First-principles data

Sc2Se2Te [Immm, No. 71] was studied in DFT-PBEsol, where its formation energy equals -1.5 eV/atom.
Within PET-OMat-S (machine-learned potential), Ti4SiC2S [P-6m2, No. 187] is found to have a formation energy of -1.0 eV/atom.
ordered Hf0.5Zr1.5Pd [P4mm, No. 99] was studied in vdW-DF-cx, where its formation energy equals -0.5 eV/atom.
ZrTaIr2 [Pm, No. 6] was studied in SevenNet-l3i5 (machine-learned potential), where its formation energy equals -0.7 eV/atom.
Within DFT-r2SCAN, Ti4ZnInC2 [P-6m2] is found to have a formation energy of -0.7 eV/atom.
Ta3Mo5 [P4/mmm, No. 123] was studied in PET-MAD-S 1.6 (machine-learned potential), where its formation energy equals -0.2 eV/atom.
Within MACE-MPA-0 (machine-learned potential), Ta3Nb2Mo [Cmmm, No. 65] is found to have a formation energy of -0.1 eV/atom.
Within DFT-PBEsol, Cs3RbBr3I [Amm2, No. 38] is found to have a formation energy of -1.8 eV/atom.
Within DFT-PBEsol, DyMn2O6 [P-31m, No. 162] is found to have a formation energy of -2.2 eV/atom.
Within AM05, Sr4ZnIn [P4/mmm, No. 123] is found to have a formation energy of -0.2 eV/atom.
Within optB88-vdW, Ca4N2BrI [R-3m] is found to have a formation energy of -1.6 eV/atom.
Hg2SnSiBi4 [I-4, No. 82] was studied in DFT-PBEsol, where its formation energy equals 0.2 eV/atom.
Al4N3P [P3m1, No. 156] was studied in PET-OMat-S (machine-learned potential), where its formation energy equals -1.0 eV/atom.
Within DFT (LDA), PtCd3 [C2/m, No. 12] (remark: doubtful: it includes the strain energy of another functional's geometry) is found to have a formation energy of -0.1 eV/atom.
Within DFT-PBEsol, Ga2Al4N5As [Cm, No. 8] is found to have a formation energy of -0.8 eV/atom.
LiYPtPb [F-43m] was studied in DFT-PBEsol, where its formation energy equals -0.8 eV/atom.